Simulation summary

With r²SCAN+rVV10, we obtain for tetragonal LiScMg2Si2 (space group P-4m2, no. 115) a lowest optical phonon frequency at Γ of 151 cm^-1 and a top of the phonon spectrum at Γ with the LO–TO correction applied of 379 cm^-1. Calculations on tetragonal lead monoxide (space group P4/nmm, no. 129) with r²SCAN+rVV10 yield a lowest optical phonon frequency at Γ of 86 cm^-1, a top of the phonon spectrum at Γ with the LO–TO correction applied of 491 cm^-1 and a minimum eigenvalue of the static dielectric tensor of 8.50. With r²SCAN+rVV10, we obtain for trigonal bismuth sulfide iodide (space group P3m1, no. 156) a lowest optical phonon frequency at Γ of 64 cm^-1, a top of the phonon spectrum at Γ with the LO–TO correction applied of 255 cm^-1 and a mean wavenumber of the polar vibrational modes of 73 cm^-1. Calculations on monoclinic BaCuBr3 (space group Cc, no. 9) with r²SCAN+rVV10 yield a lowest optical phonon frequency at Γ of 35 cm^-1, a top of the phonon spectrum at Γ with the LO–TO correction applied of 241 cm^-1 and a mean wavenumber of the polar vibrational modes of 77 cm^-1. With DFT-r2SCAN, we obtain for delta-yttrium dihydride a lowest optical phonon frequency at Γ of 924 cm^-1 and a maximum phonon frequency ω_max at the Gamma point (no NAC) of 1131 cm^-1. With r²SCAN+rVV10, we obtain for rhombohedral Ba3La9AsSe15 (space group R3, no. 146) a lowest optical phonon frequency at Γ of 60 cm^-1 and a top of the phonon spectrum at Γ with the LO–TO correction applied of 201 cm^-1. Calculations on triclinic ScTe2O5Cl (space group P-1, no. 2) with r²SCAN+rVV10 yield a lowest optical phonon frequency at Γ of 32 cm^-1, a top of the phonon spectrum at Γ with the LO–TO correction applied of 955 cm^-1 and a minimum eigenvalue of the static dielectric tensor of 9.50. With r²SCAN+rVV10, we obtain for orthorhombic lithium tetrafluoroberyllate (space group Cmcm, no. 63) a lowest optical phonon frequency at Γ of -17 cm^-1 and a top of the phonon spectrum at Γ with the LO–TO correction applied of 923 cm^-1. Calculations on monoclinic Th2ReTcAl2 (space group C2/m, no. 12) with r²SCAN+rVV10 yield a lowest optical phonon frequency at Γ of -53 cm^-1 and a maximum phonon frequency ω_max at the Gamma point (no NAC) of 333 cm^-1. Calculations on lanarkite-type dilead molybdate with r²SCAN+rVV10 yield a lowest optical phonon frequency at Γ of 40 cm^-1, a top of the phonon spectrum at Γ with the LO–TO correction applied of 916 cm^-1 and a minimum eigenvalue of the static dielectric tensor of 11.73. With r²SCAN+rVV10, we obtain for tetragonal lithium tetrafluoroaluminate (space group I-4, no. 82) a lowest optical phonon frequency at Γ of 33 cm^-1 and a top of the phonon spectrum at Γ with the LO–TO correction applied of 850 cm^-1. Calculations on rhombohedral LiScSe2 (space group R-3m, no. 166) with r²SCAN+rVV10 yield a lowest optical phonon frequency at Γ of 132 cm^-1 and a top of the phonon spectrum at Γ with the LO–TO correction applied of 344 cm^-1. With r²SCAN+rVV10, we obtain for KBeBO3 (space group C2/m) a lowest optical phonon frequency at Γ of 90 cm^-1 and a top of the phonon spectrum at Γ with the LO–TO correction applied of 1430 cm^-1. Calculations on PdGe2Se2S2 (space group P2/m) with r²SCAN+rVV10 yield a lowest optical phonon frequency at Γ of 50 cm^-1 and a top of the phonon spectrum at Γ with the LO–TO correction applied of 392 cm^-1. Calculations on tetragonal LiBaBiTe (space group I4/mmm, no. 139) with r²SCAN+rVV10 yield a lowest optical phonon frequency at Γ of -73 cm^-1 and a maximum phonon frequency ω_max at the Gamma point (no NAC) of 350 cm^-1. With r²SCAN+rVV10, we obtain for Bi2O2S (space group I4/mmm) a lowest optical phonon frequency at Γ of 35 cm^-1, a top of the phonon spectrum at Γ with the LO–TO correction applied of 538 cm^-1 and a mean wavenumber of the polar vibrational modes of 36 cm^-1.